Calculated properties

crystal, symmetry, system, functional, remark, result, observed
NbW2MoSi8, P2/m, -, DFT (LDA), -, "a-axis lattice constant 6.405 angstrom; b 3.200 angstrom; length of lattice vector c 8.507 angstrom; ρ 8.029 g/cm^3; mean nearest-neighbour (NN) spacing 2.602 angstrom; ∠(a, c) of the conventional cell 112.1 degrees", -
Li2RuAl, "F-43m, #216", -, PET-MAD-S 1.6 (machine-learned potential), -, B0 87 GPa, -
gallium(III) nitride (GaN), "P63/mmc, #194", at 10 GPa, HSE06@PBE, -, calculated min. direct gap 3.076 eV, "GaN (hexagonal, P63mc) at ambient pressure: band gap = 3.4 eV"
As2O3, P42/mcm, -, DFT-PBEsol, doubtful, DOS near EF (about ±0.2 eV) 0.140 states/eV per atom, -
ZrHfC2, P4/mmm, -, DFT-PBE, -, ρ 9.525 g/cm^3; mean nearest-neighbour (NN) spacing 2.339 angstrom; a-axis lattice constant 3.308 angstrom; length of lattice vector c 4.679 angstrom; mean Hf-site bond distance (CN = 6) 2.339 angstrom, -
CuCo4Ni3, P-4m2, -, DFT-PBE, -, net magnetization 1.07 μB/atom, -
K2TaNbO6, "Pm, #6", (001) in-plane biaxial strain of -1.5%, DFT-PBEsol, -, strain energy 6.488 meV/atom; average in-plane stress (tensile positive) -5.202 GPa, -
VCuI2F, "C2/m, #12", at 3 GPa, WC, "doubtful: differences from other cells or methods may come from unequal k-meshes, smearings or other settings", largest local spin magnetic moment μ_spin 2.466 μ_B, -
LiRhIn2, "Fm-3m, #225", -, vdW-DF, -, C44 49.43 GPa; Poisson's ratio νH in the Hill approximation 0.327; aggregate compressional wave velocity VP 3.793 km/s; transverse sound velocity vt of the polycrystalline aggregate 1.925 km/s; Debye temperature from elastic wave velocities 243.0 K, -
SnSiO4, "Cmmm, #65", (001) in-plane biaxial strain of -1%, DFT-HSE06, -, calculated band gap 4.20 eV, -
platinum(IV) oxide (PtO2), -, 2D sheet, DFT-PBEsol, -, calculated band gap 1.73 eV, -
SrLa2Cu2O6, "I4/mmm, #139", -, DFT-PBEsol, -, volume per atom 13.1 Å^3/atom, -
Ba2CaWS6, "I4/m, #87", (001) in-plane biaxial strain of -3%, DFT-PBEsol, doubtful: the gap is so narrow that the bands may be crossed or inverted, calculated min. direct gap 0.288 eV, -
Mo2S3Se, -, "2D sheet, biaxial in-plane strain ε = +0.5%", GFN1-xTB (tight binding), -, calculated band gap 1.17 eV, -
W2MoCrN4, "Cm, #8", (100) in-plane biaxial strain of +0.75%, DFT-PBEsol, doubtful, calculated band gap 0.00 eV, -
Zr7N4O8, "P-1, #2", -, PBE0@PBE, -, calculated min. direct gap 5.152 eV, -